Within RPBE//rev-vdW-DF2, cyclo[CCHCH2CH2CHCHCHCH]* on Si-terminated IrSi(011) (lattice axes b < a < c) (remark: the same calculation in rev-vdW-DF2 missed its lab check) is found to have a formation energy with CH4(g) and H2(g) as reference states of 10.62 eV.
Within HISS, substitutional N on the O site in amorphous Ga-Zn-O (Ga:Zn = 5:1) (O site with bond lengths of 1.90, 1.92 Å (O–Ga) and 2.01, 2.12 Å (O–Zn) before defect formation, εF at the CBM, μ = ½E(N2) and ½E(O2)) (remark: a learned potential made the glass; not checked against measurements, and a related check on crystals missed; a single hole may be bound too weakly; one site in one model) is found to have an E_f (q = 0) of 4.99 eV.
Within RPBE//rev-vdW-DF2, ZnF on Rh(111) (remark: the same calculation in rev-vdW-DF2 missed its lab check) is found to have an energy of formation from Zn(s), HF(g) and H2(g) of -0.95 eV.
substitutional N on the O site in amorphous In-Zn-O (In:Zn = 1:1) (O site with nearest neighbors before doping at 1.93, 1.95, 2.18 Å (Zn) and 2.05 Å (In), EC − EF = 0, energies referred to ½N2 and ½O2) was studied in HSE06 (relaxed in HSE06) (remark: a learned potential made the glass; not checked against measurements, and a related check on crystals missed; one site in one model), where its E_f (q = +1) equals 5.18 eV, its E_f (q = 0) equals 4.82 eV and its E_f (q = -1) equals 4.31 eV.
Within RPBE//rev-vdW-DF2, atomic H coadsorbed with 23.3 preadsorbed B atoms per nm² on Ir(111) (in-plane cell area 1.03 nm²) (remark: the same calculation in rev-vdW-DF2 missed its lab check on clean surfaces; the search may have missed a lower arrangement of the layer) is found to have a formation energy referenced to gas-phase H2 of -0.66 eV and a change in adsorption energy relative to the clean surface (positive = weaker binding) of -0.29 eV.
Within optB88-vdW//rev-vdW-DF2, CH3C(CH)CHC(CH3)CH2O on Ru(10-11) (remark: the same calculation in rev-vdW-DF2 missed its lab check) is found to have an E_f [CH4(g)/H2O(g)/H2(g) reference] of 4.39 eV.
CH3NCH adsorbed on Co/Si-terminated CoSi2(110) was studied in optB88-vdW//rev-vdW-DF2 (remark: the same calculation in rev-vdW-DF2 missed its lab check), where its E_f [CH4(g)/NH3(g)/H2(g) reference] equals 1.50 eV.
CH2CH/β-Mo2N(001) (mixed Mo/N termination) was studied in optB88-vdW//rev-vdW-DF2 (remark: the same calculation in rev-vdW-DF2 missed its lab check), where its formation energy with CH4(g) and H2(g) as reference states equals 1.37 eV.
O_i defect in amorphous In-Ga-Zn oxide, cation ratio In:Ga:Zn = 1:1:2 (at a site where it rests at charge 0 as a peroxide ion, with O bonded to Ga at 1.90 Å, In at 2.47 Å, and O bonded to Ga at 1.89 Å, Zn at 2.03 Å, Fermi level at the conduction band minimum, against ½O2) was studied in DD-PBE0 (remark: a learned potential made the glass; not checked against measurements, and a related check on crystals missed; a single hole may be bound too weakly; one site in one model; a lower form of another sort isn't counted), where its E_f (q = -1) equals 0.67 eV.
Within RPBE//rev-vdW-DF2, CHNH2 on Mo(111) (remark: the same calculation in rev-vdW-DF2 missed its lab check) is found to have an E_f [CH4(g)/NH3(g)/H2(g) reference] of 1.42 eV.
TiCl2 adsorbed on the Si/Ti-terminated Ti5Si3(0001) surface was studied in rev-vdW-DF2 (remark: this method missed its lab check; the program warned about an electronic state; some starts fell apart, so it may be short-lived), where its energy of formation from Ti(s), HCl(g) and H2(g) equals -4.75 eV.
N on O's site in amorphous In-Ga-Zn oxide (In:Ga:Zn = 10:1:1) (at an O site originally bonded to In at 2.15 Å, In at 2.15 Å, In at 2.21 Å, In at 2.21 Å, Fermi level at the conduction band minimum, against ½N2 and ½O2) was studied in HISS (remark: a learned potential made the glass; not checked against measurements, and a related check on crystals missed; one site in one model), where its E_f (q = +1) equals 6.63 eV and its E_f (q = -1) equals 3.69 eV.
Within optB88-vdW//rev-vdW-DF2, Ta(CH3NCH2)(N(CH3)2) adsorbed on N-terminated ε-TaN(10-11) (remark: the same calculation in rev-vdW-DF2 missed its lab check) is found to have a formation energy taking Ta(s), CH4(g), NH3(g) and H2(g) as the reference states of 0.90 eV.
atomic N adsorbed on Si-terminated Mo5Si3(110) was studied in RPBE//rev-vdW-DF2 (remark: the same calculation in rev-vdW-DF2 missed its lab check), where its formation energy with NH3(g) and H2(g) as reference states equals 0.26 eV.
TiCpCl adsorbed on Si-terminated C54-TiSi2(111) precovered with 8.8 Si per nm² (in-plane cell area 1.36 nm²) was studied in r2SCAN+rVV10//rev-vdW-DF2 (remark: the same calculation in rev-vdW-DF2 missed its lab check on clean surfaces), where its formation energy taking Ti(s), CH4(g), HCl(g) and H2(g) as the reference states equals 2.62 eV and its change in adsorption energy relative to the clean surface (positive = weaker binding) equals -0.16 eV.
Within RPBE//rev-vdW-DF2, Me-amd adsorbed on Al-terminated RuAl(100) (Me-amd: N,N'-dimethylacetamidinate) (remark: the same calculation in rev-vdW-DF2 missed its lab check) is found to have an E_f [CH4(g)/NH3(g)/H2(g) reference] of 3.80 eV.
interstitial H near the interfaces of HfO2 on an interfacial SiO2 layer on Si(110) (0.1 Å into the amorphous SiO2 from interface 3, the second interface of SiO2 with HfO2, bonded to 1 O at charge +1, bonded to 2 Hf at charge -1, Fermi level at the VBM of Si, against H2 molecules) was studied in r2SCAN (remark: one site in one model; not checked against measurements), where its E_f (q = +1) equals 0.33 eV, its E_f (q = 0) equals 2.33 eV and its E_f (q = -1) equals 1.82 eV.
Within r2SCAN+rVV10//rev-vdW-DF2, CH2CCH on Cu(111) (remark: the same calculation in rev-vdW-DF2 missed its lab check) is found to have a formation energy with CH4(g) and H2(g) as reference states of 4.54 eV.
F on O's site in amorphous InGaZnO4 (cooled at 270 K/ps) (at an O site originally bonded to Ga at 1.84 Å, Zn at 2.05 Å, In at 2.14 Å, Zn at 2.18 Å, Fermi level at the conduction band minimum, against ½F2 and ½O2) was studied in r2SCAN (remark: a learned potential made the glass; not checked against measurements; one site in one model; in a larger cell the conduction band may take its electrons), where its E_f (q = -1) equals 1.29 eV.
F_i defect in amorphous In-Ga-Zn oxide, cation ratio In:Ga:Zn = 2:3:1 (fluoride when the charge is -1, F bridging Ga, Zn and Zn at 1.91, 2.02 and 2.05 Å respectively, Fermi level at the CB minimum, chemical potential set by ½F2) was studied in HSE06 (relaxed in HSE06) (remark: a learned potential made the glass; not checked against measurements; one site in one model; the glass itself moved as HSE06 relaxed it), where its E_f (q = -1) equals -3.38 eV.
Within HSE06 (relaxed in HSE06), interstitial Cl in amorphous In-Zn oxide (In:Zn = 2:1) (at a site where it rests at charge -1 as a chloride ion, with Cl bonded to In at 2.60 Å, In at 2.81 Å, In at 2.86 Å, In at 2.86 Å, Fermi level at the conduction band minimum, against ½Cl2) (remark: a learned potential made the glass; not checked against measurements; one site in one model) is found to have an E_f (q = -1) of -0.72 eV.
Within HSE06 (relaxed in HSE06), F on O's site in amorphous In-Ga-Zn oxide (In:Ga:Zn = 3:1:2) (at an O site originally bonded to Zn at 1.93 Å, Zn at 1.94 Å, In at 2.05 Å, Fermi level at the conduction band minimum, against ½F2 and ½O2) (remark: a learned potential made the glass; not checked against measurements; one site in one model) is found to have an E_f (q = +1) of -1.01 eV and an E_f (q = -1) of 0.74 eV.
Within rev-vdW-DF2, CH2C(C)CH2 on Al-terminated Al3Ta(110) (remark: this method missed its lab check) is found to have a formation energy with CH4(g) and H2(g) as reference states of 4.46 eV.
Within rev-vdW-DF2, CH3CH2CH2 adsorbed on the Ni/Si-terminated NiSi(111) surface (remark: this method missed its lab check) is found to have a formation energy with CH4(g) and H2(g) as reference states of 0.73 eV.
Within DD-PBE0, F_O in amorphous In-Ga-Zn-O (In:Ga:Zn = 2:1:3) (threefold O site in the pristine host with Zn at 1.89 Å and In at 2.05 and 2.12 Å, EF = EC, ½F2 and ½O2 as references) (remark: a learned potential made the glass; not checked against measurements; one site in one model; includes a lasting rearrangement of the glass) is found to have an E_f (q = -1) of 0.03 eV.
Within r2SCAN, O-vacancy defect near the interface of an amorphous HfO2 film on amorphous InGa3Zn2O8 (1.0 Å from interface 1 in a-HfO2, coordinated by 3 Hf, EF at the a-InGa3Zn2O8 VBM, chemical potential referenced to O2 molecules) (remark: one site in one model; not checked against measurements) is found to have an E_f (q = +1) of 3.59 eV and an E_f (q = 0) of 6.67 eV.
N_O in amorphous In-Ga-Zn-O (In:Ga:Zn = 3:1:1) (threefold O site in the pristine host with Ga at 1.83 Å and In at 2.07 and 2.20 Å, EF = EC, ½N2 and ½O2 as references) was studied in HSE06 (remark: a learned potential made the glass; not checked against measurements, and a related check on crystals missed; one site in one model), where its E_f (q = +1) equals 5.11 eV and its E_f (q = -1) equals 4.32 eV.
CCN adsorbed on Ni-terminated δ-Ni2Si(100) (axes b < a < c) was studied in rev-vdW-DF2 (remark: this method missed its lab check), where its E_f [CH4(g)/NH3(g)/H2(g) reference] equals 4.65 eV.
Within DD-PBE0, N_O in amorphous In-Ga-Zn-O (In:Ga:Zn = 1:1:4) (fourfold oxygen site, Zn–O bonds of 1.94, 1.99, 2.01 and 2.02 Å before substitution, εF at the CBM, ½N2 and ½O2 as references) (remark: a learned potential made the glass; not checked against measurements, and a related check on crystals missed; one site in one model; may include the glass's own relaxation) is found to have an E_f (q = -1) of 3.45 eV.
CHC on Si-terminated NiSi2(111) was studied in optB88-vdW//rev-vdW-DF2 (remark: the same calculation in rev-vdW-DF2 missed its lab check), where its formation energy with CH4(g) and H2(g) as reference states equals 3.68 eV.
Within HISS, interstitial O in amorphous In-Zn-O with an In/Zn atomic ratio of 5/1 (site whose q = 0 relaxed structure is a peroxide, In–O distances 2.12 and 2.19 Å to one O and 2.18 and 2.42 Å to its partner, n-type limit with EF at the CBM, ½O2 reservoir) (remark: a learned potential made the glass; not checked against measurements, and a related check on crystals missed; one site in one model) is found to have an E_f (q = 0) of 0.59 eV and an E_f (q = -2) of -0.54 eV.
AlH3I adsorbed on Al/Sc-terminated Al3Sc(111) was studied in r2SCAN+rVV10//rev-vdW-DF2 (remark: the same calculation in rev-vdW-DF2 missed its lab check; a pose with a barely broken bond is lower; some starts fell apart, so it may be short-lived), where its energy of formation from Al(s), HI(g) and H2(g) equals -1.85 eV.